Within band alignment (HSE06, as a correction to r2SCAN+rVV10), Cu2ZnSiSeS3(110) surface (Cm) (against: water) (remark: from the mean of two faces 0.3 eV apart) is found to have a margin for making hydrogen at pH 7 by HSE06 of 0.64 eV, a margin for making oxygen at pH 7 by HSE06 of 0.45 eV and a limiting margin for splitting neutral water by HSE06 of 0.45 eV.